According to rVV10, ordered In0.5Ga0.5S0.25Te0.75 (#156) (-1.5% biaxial strain parallel to (0001)) (remark: doubtful: the gap is so narrow that the bands may be crossed or inverted) has a calculated VBM–CBM gap of 0.11 eV. According to revTPSS, Zr3ZnN (#221) (using the Ti3ZnN cell parameters) has a calculated VBM–CBM gap of 0.00 eV.